Calculated properties

| Compound | Symmetry | Functional | Remark | Result |
|---|---|---|---|---|
| MnFe6Ge6 | P6/mmm | DFT-r2SCAN | - | largest atomic moment 3.96 μB; magnetisation 1.13 T; size of the spin polarisation at Fermi level 13 %; lead of parallel spins over the best other order 7 meV per magnetic atom |
| UZrC2 | R-3m | DFT-r2SCAN | - | largest atomic moment 0.84 μB; magnetisation 0.00 T; size of the spin polarisation at Fermi level 0.00 %; lead of parallel spins over the best other order -21 meV per magnetic atom |
| Gd₃CoAl₃Si₂ | P6̄2m | DFT-r2SCAN | - | largest atomic moment 7.08 μB; magnetisation 0.00 T; size of the spin polarisation at Fermi level 0.00 %; lead of parallel spins over the best other order -11 meV per magnetic atom |
| Zr₅AgPb₃ | P6₃/mcm | DFT-r2SCAN | the magnetic order is undecided | largest atomic moment 0.04 μB; magnetisation 0.02 T; size of the spin polarisation at Fermi level 0.00 %; lead of parallel spins over the best other order 0.0 meV per magnetic atom |
| Al₇W₈ReO₃₂ | P1 | r2SCAN+U | - | largest atomic moment 1.36 μB; magnetisation 0.00 T; lead of parallel spins over the best other order -25 meV per magnetic atom |
| Gd2CF2 | P-3m1 | DFT-r2SCAN | - | largest atomic moment 6.92 μB; magnetisation 0.00 T; lead of parallel spins over the best other order -4 meV per magnetic atom |
| SrCaCrNbO₆ | Pc | DFT-r2SCAN | - | largest atomic moment 2.34 μB; magnetisation 0.00 T; lead of parallel spins over the best other order -25 meV per magnetic atom |
| Fe14InSn | P4/mmm | DFT-r2SCAN | - | largest atomic moment 3.01 μB; magnetisation 2.13 T; size of the spin polarisation at Fermi level 57 %; lead of parallel spins over the best other order 40 meV per magnetic atom |